First-principles data

Crystal & System & Theory & Remark & C_Q(¹¹⁵In) [MHz] \\
\hline
low-density amorphous InGaZnO$_4$ (5.53 g/cm³) & In atom (bonded to 5 O and 1 H; to 5 O without the defect; 2.11 Å from the defect) at an O vacancy holding two H (charge +2; as one H on metal and a hydroxyl; the missing O was bonded to 3 In and 1 Ga; nearest metals Ga at 1.9 Å, In at 2.3 Å, In at 2.4 Å, In at 2.6 Å and In at 3.5 Å) & HSE06 on r2SCAN geometries & such values missed their lab check, which had only other elements; a learned potential made the glass; includes a lasting rearrangement of the glass & 260 \\